First-principles data

Conduction-band electrons in monoclinic ZrGe2F8 (space group #12) was studied in HSE06 + spin-orbit coupling, where its S (900 K, doping 1e+18 cm⁻³) equals -795 uV/K, its S (900 K, doping 1e+19 cm⁻³) equals -596 uV/K, its S (900 K, doping 1e+20 cm⁻³) equals -398 uV/K and its S (900 K, doping 1e+21 cm⁻³) equals -201 uV/K.
Conduction-band electrons in orthorhombic Sr2Bi2O5 (space group #62) was studied in r2SCAN + spin-orbit coupling, where its S (600 K, doping 1e+18 cm⁻³) equals -680 uV/K, its S (600 K, doping 1e+19 cm⁻³) equals -482 uV/K, its S (600 K, doping 1e+20 cm⁻³) equals -286 uV/K and its S (600 K, doping 1e+21 cm⁻³) equals -103 uV/K.
Free holes in monoclinic GeSi2S6 (space group #15) was studied in HSE06 + spin-orbit coupling, where its S (600 K, doping 1e+18 cm⁻³) equals 638 uV/K, its S (600 K, doping 1e+19 cm⁻³) equals 440 uV/K, its S (600 K, doping 1e+20 cm⁻³) equals 249 uV/K and its S (600 K, doping 1e+21 cm⁻³) equals 90 uV/K.
Within r2SCAN, tetragonal Na2SnF6 (space group #136) is found to have a maximum polar-mode LO frequency ω_LO of 605 cm^-1.
Within r2SCAN, tetragonal CaTi4O9 (space group #85) (at 600 K) is found to have a median mean free path Λ of thermal energy carriers of 8.4 nm, a median speed of heat-carrying phonons of 2.8 km/s and a median τ of heat-carrying phonons of 2.7 ps.
Conduction-band electrons in monoclinic HfZrSeS5 (space group #6) was studied in r2SCAN + spin-orbit coupling (remark: The undoped crystal's own electrons and holes change the coefficient by 10 μV/K or more up to 10¹⁸ per cm³ at 900 K, and the second set's often at heavier doping and lower temperature too. Those values hang on the gap, and on giving electrons and holes the same relaxation time. r2SCAN usually makes a gap too narrow. HSE06 gives these bands a gap of 1.76 eV), where its S (300 K, doping 1e+18 cm⁻³) equals -566 uV/K, its S (300 K, doping 1e+19 cm⁻³) equals -370 uV/K, its S (300 K, doping 1e+20 cm⁻³) equals -187 uV/K and its S (300 K, doping 1e+21 cm⁻³) equals -51 uV/K.
Within r2SCAN, monoclinic CuNbTe2 (space group #11) is found to have a single-axis rms displacement u_rms (Cu, 298 K) of 0.101 Å, a single-axis rms displacement u_rms (Nb, 298 K) of 0.082 Å and a single-axis rms displacement u_rms (Te, 298 K) of 0.082 Å.
Within r2SCAN, L12 Pt3Zn (space group #221) is found to have a centroid of the Pt-projected phonon DOS of 115 cm^-1 and a centroid of the Zn-projected phonon DOS of 144 cm^-1.
Holes in Bi6SeO12 (space group R-3) was studied in r2SCAN + spin-orbit coupling, where its S (300 K, doping 1e+18 cm⁻³) equals 652 uV/K, its S (300 K, doping 1e+19 cm⁻³) equals 455 uV/K, its S (300 K, doping 1e+20 cm⁻³) equals 262 uV/K and its S (300 K, doping 1e+21 cm⁻³) equals 102 uV/K.
Within r2SCAN, triclinic CeHf3O8 (space group #1) (at 600 K) is found to have a κ_lat of 2.9 W m⁻¹ K⁻¹, an isotopically pure lattice thermal conductivity of 2.9 W m⁻¹ K⁻¹, a lattice thermal conductivity κ_L for 100 nm grains of 2.5 W m⁻¹ K⁻¹, a lattice thermal diffusivity of 0.87 mm²/s, an isochoric heat capacity Cv of 3.27 MJ/(m³ K) and a heat-capacity-weighted anharmonic linewidth (% of frequency) of 5.5.
monoclinic Na3LaNd2Te6 (space group #12) was studied in r2SCAN+rVV10, where its volume per atom equals 33.2 A^3/atom.
cubic Ti3AlC4 (space group #221) was studied in r2SCAN, where its T_c assuming an effective Coulomb repulsion μ* of 0.10 equals 2.3 K and its T_c assuming an effective Coulomb repulsion μ* of 0.16 equals 0.38 K.
YHfPd4Al2 (space group P-6m2) was studied in PBEsol + spin-orbit coupling, where its ω_p (E ∥ a) equals 5.2 eV and its Drude plasma energy ħω_p in the c direction equals 3.4 eV.
Within r2SCAN, monoclinic La3CuO6 (space group #10) is found to have a single-axis rms displacement u_rms (La, 298 K) of 0.071 Å, a single-axis rms displacement u_rms (Cu, 298 K) of 0.067 Å and a single-axis rms displacement u_rms (O, 298 K) of 0.087 Å.
monoclinic SmZrF7 (space group #14) was studied in r2SCAN, where its F_vib including zero-point energy at 50 K equals 48 meV per atom, its F_vib including zero-point energy at 100 K equals 45 meV per atom, its F_vib including zero-point energy at 200 K equals 31 meV per atom, its F_vib including zero-point energy at 298 K equals 8 meV per atom, its F_vib including zero-point energy at 600 K equals -103 meV per atom and its F_vib including zero-point energy at 1000 K equals -308 meV per atom.
Within r2SCAN+rVV10 and r2SCAN, trigonal C6H15BrN3NaO3 (space group #159) is found to have a Fröhlich polaron constant α of conduction electrons of 2.05, an e⁻ polaron binding energy of 79 meV, an electron polaron mass of 0.84 m₀ and an effective longitudinal optical phonon frequency of 38 meV.